compound; system; functional; result
Si(100)-(2×1) with one Si–NH2 and one Si–H on every dimer (same-side NH2 ordering along the row); reaction N-H* + Zr(NMe2)4 → N-Zr(NMe2)3* + HNMe2 (first ligand exchange), cell area 1.18 nm²; r2SCAN+rVV10; post-reaction bond distance R(Zr-N) of the newly formed bond 2.07 Å
(0001) surface of β-Si3N4 covered by 6.0 NH2 and 6.0 NH per nm²; "reaction N-Zr(C5H5)(NMe2)2* + NH3 → N-Zr(C5H5)(NH2)(NMe2)* + HNMe2 (co-reactant's ligand exchange; following N-H* + ZrCp(NMe2)3 → N-Zr(C5H5)(NMe2)2* + HNMe2; the grafted Zr is bonded to one NH of the surface), 1.50 nm² supercell"; r2SCAN+rVV10; Zr-N internuclear distance across the new bond in the optimized product structure 2.07 Å